Crystal, System, Functional, Zero-point correction to ΔE_rxn to the separated products [eV]
"otherwise H-covered Si(001)-2×1, with its top layer of Ge", "reaction B(C2H5)2* → BH(C2H5)* + C2H4(g) (β-hydride elimination; the group's β H atom goes to the B atom that bore the alkyl) at the two atoms of one dimer (Ge-B(C2H5)2 and Ge-H), 2.36 nm² cell", r²SCAN+rVV10, -0.19